Simulation summary

potassium beryllium phosphate (KBePO4) (Pna21), holes
functional: r2SCAN + spin-orbit coupling
Seebeck coefficient S at T = 900 K and doping concentration 1e+18 cm⁻³: 807 μV/K
Seebeck coefficient S at T = 900 K and doping concentration 1e+19 cm⁻³: 608 μV/K
Seebeck coefficient S at T = 900 K and doping concentration 1e+20 cm⁻³: 410 μV/K
Seebeck coefficient S at T = 900 K and doping concentration 1e+21 cm⁻³: 216 μV/K

Ag3WO3F3 (R3), conduction electrons
functional: r2SCAN + spin-orbit coupling
Seebeck coefficient S at T = 900 K and doping concentration 1e+18 cm⁻³: -593 μV/K
Seebeck coefficient S at T = 900 K and doping concentration 1e+19 cm⁻³: -396 μV/K
Seebeck coefficient S at T = 900 K and doping concentration 1e+20 cm⁻³: -207 μV/K
Seebeck coefficient S at T = 900 K and doping concentration 1e+21 cm⁻³: -70 μV/K